Simulation summary

Ru3Co2Ga5 in R-3m, +3% biaxial strain in the (0001) plane by r2SCAN (remark: doubtful) => electronic DOS in a window of about ±0.2 eV centered on the Fermi energy 0.554 states/eV per atom
NaSn3 in Pm-3m, +2.4% uniaxial strain along [001] by PW91 => electronic DOS in a window of about ±0.2 eV centered on the Fermi energy 0.436 states/eV per atom
Cu3CTe in Amm2 by WC => electronic DOS in a window of about ±0.2 eV centered on the Fermi energy 0.505 states/eV per atom
AuIn2Sn2 in C2/c, +1.2% uniaxial strain along [001] by PBE => electronic DOS in a window of about ±0.2 eV centered on the Fermi energy 0.471 states/eV per atom, uniaxial stress (+ tensile, − compressive) 0.377 GPa
WPt in Pmma, -1% biaxial strain in the (100) plane by PBE => electronic DOS in a window of about ±0.2 eV centered on the Fermi energy 0.669 states/eV per atom, mean magnitude of the group velocity on the Fermi surface 3.942 10⁵ m/s, elastic strain energy 6.155 meV per atom, mean biaxial stress (tension positive) -6.420 GPa
RuPd2Co3Si3 in Amm2, +1.5% shear strain between [001] and [100] by r2SCAN => electronic DOS in a window of about ±0.2 eV centered on the Fermi energy 0.469 states/eV per atom, spin polarization ratio near the Fermi energy -18.68 %, highest spin magnetic moment among all atomic sites 1.411 μB
Ag3Al5 in Amm2 by PBE => electronic DOS in a window of about ±0.2 eV centered on the Fermi energy 0.344 states/eV per atom
ScNbMo2Fe2 in Imm2, +1% uniaxial strain along [010] by PW91 => electronic DOS in a window of about ±0.2 eV centered on the Fermi energy 1.054 states/eV per atom, elastic strain energy 1.025 meV per atom, uniaxial stress (+ tensile, − compressive) 2.247 GPa
Ga2TeSe in Cm, +4.5% shear strain between [100] and [010] by PBE+D3(BJ) => electronic DOS in a window of about ±0.2 eV centered on the Fermi energy 0.018 states/eV per atom, elastic strain energy 4.267 meV per atom, shearing stress (τ) 1.142 GPa
TaCu in P-6m2 by LDA => electronic DOS in a window of about ±0.2 eV centered on the Fermi energy 0.614 states/eV per atom, mean magnitude of the group velocity on the Fermi surface 4.893 10⁵ m/s, G_H 53.18 GPa, Young's modulus (Voigt–Reuss–Hill average) 145.9 GPa, C11 265.6 GPa, C12 205.1 GPa
Ga in I-43d, +1.6% uniaxial strain along [111], other dimensions held by r2SCAN => electronic DOS in a window of about ±0.2 eV centered on the Fermi energy 0.382 states/eV per atom, elastic strain energy 0.623 meV per atom, uniaxial stress (+ tensile, − compressive) 1.333 GPa
GeSi3C3Sn in P3m1 by PBE => electronic DOS in a window of about ±0.2 eV centered on the Fermi energy 0.149 states/eV per atom
Au4Pb2P3Sb in Cm, +2% uniaxial strain along [100], other dimensions held by PBE => electronic DOS in a window of about ±0.2 eV centered on the Fermi energy 0.342 states/eV per atom
PtRuGeSi in Pm by PBE (remark: doubtful) => electronic DOS in a window of about ±0.2 eV centered on the Fermi energy 0.161 states/eV per atom
VNbO4 in Cmmm, +2.4% uniaxial strain along [100], other dimensions held by PBEsol => electronic DOS in a window of about ±0.2 eV centered on the Fermi energy 0.537 states/eV per atom, spin polarization ratio near the Fermi energy 81.61 %, highest spin magnetic moment among all atomic sites 1.491 μB, elastic strain energy 9.384 meV per atom, uniaxial stress (+ tensile, − compressive) 11.88 GPa
rocksalt GeC by GFN1-xTB (tight binding) => electronic DOS in a window of about ±0.2 eV centered on the Fermi energy 0.468 states/eV per atom, mean magnitude of the group velocity on the Fermi surface 5.405 10⁵ m/s
VMoC2 in P4/mmm, on the lattice of VNbC2 by LDA => electronic DOS in a window of about ±0.2 eV centered on the Fermi energy 0.574 states/eV per atom, mean magnitude of the group velocity on the Fermi surface 5.342 10⁵ m/s
CrN in P-6m2, on the lattice of WN by WC => electronic DOS in a window of about ±0.2 eV centered on the Fermi energy 0.950 states/eV per atom, mean magnitude of the group velocity on the Fermi surface 2.274 10⁵ m/s, spin polarization ratio near the Fermi energy 50.75 %, highest spin magnetic moment among all atomic sites 0.875 μB [experiment: unstrained CrN (NaCl type): ordered moment = 2.4 μB (for Cr, low temperature, neutron diffraction)]
TaNb3C4 in Pmm2 by r2SCAN => electronic DOS in a window of about ±0.2 eV centered on the Fermi energy 0.433 states/eV per atom
fluorite-type CoSi2 by LDA => electronic DOS in a window of about ±0.2 eV centered on the Fermi energy 0.332 states/eV per atom, mean magnitude of the group velocity on the Fermi surface 7.676 10⁵ m/s
GeSb2S2Te2 in R-3m by LDA (remark: doubtful) => electronic DOS in a window of about ±0.2 eV centered on the Fermi energy 0.045 states/eV per atom
TaZrN2 in P3m1, at 6 GPa by PBE => electronic DOS in a window of about ±0.2 eV centered on the Fermi energy 0.719 states/eV per atom, mean magnitude of the group velocity on the Fermi surface 2.898 10⁵ m/s
TiSe2, two-dimensional structure, +0.5% biaxial strain in its plane by revPBE => electronic DOS in a window of about ±0.2 eV centered on the Fermi energy 0.223 states/eV per atom, elastic strain energy 0.479 meV per atom, mean normal membrane stress (tension positive) 0.416 N/m
YIrC2 in Amm2 by RPBE => electronic DOS in a window of about ±0.2 eV centered on the Fermi energy 0.239 states/eV per atom, mean magnitude of the group velocity on the Fermi surface 4.020 10⁵ m/s
K2WCl6 in Fm-3m by PBE => electronic DOS in a window of about ±0.2 eV centered on the Fermi energy 1.245 states/eV per atom, G_H 5.77 GPa, Young's modulus (Voigt–Reuss–Hill average) 14.99 GPa, C11 17.95 GPa, C12 9.60 GPa, C44 7.17 GPa
AuCuFe2As2 in P-4m2 by LDA => electronic DOS in a window of about ±0.2 eV centered on the Fermi energy 0.946 states/eV per atom, spin polarization ratio near the Fermi energy -53.74 %, highest spin magnetic moment among all atomic sites 2.071 μB
Zr3Ag4Ge2 in P-62m, -2% biaxial strain in the (0001) plane by LDA => electronic DOS in a window of about ±0.2 eV centered on the Fermi energy 0.357 states/eV per atom, elastic strain energy 5.540 meV per atom, mean biaxial stress (tension positive) -2.973 GPa
NiAs-type MoN in P63/mmc, +2.25% biaxial strain in the (0001) plane by LDA => electronic DOS in a window of about ±0.2 eV centered on the Fermi energy 0.462 states/eV per atom, mean magnitude of the group velocity on the Fermi surface 6.843 10⁵ m/s
Ga4As in P-43m by rSCAN => electronic DOS in a window of about ±0.2 eV centered on the Fermi energy 0.359 states/eV per atom
AuCuNiSn in Pmn2_1, +0.5% uniaxial strain along [001] by LDA => electronic DOS in a window of about ±0.2 eV centered on the Fermi energy 0.464 states/eV per atom
Fe2CoPd in P4/mmm by RPBE => electronic DOS in a window of about ±0.2 eV centered on the Fermi energy 0.618 states/eV per atom, mean magnitude of the group velocity on the Fermi surface 3.725 10⁵ m/s, spin polarization ratio near the Fermi energy -56.30 %, highest spin magnetic moment among all atomic sites 3.006 μB
FeCo2Te4 in C2/m by WC => electronic DOS in a window of about ±0.2 eV centered on the Fermi energy 0.706 states/eV per atom, spin polarization ratio near the Fermi energy -14.45 %, highest spin magnetic moment among all atomic sites 1.227 μB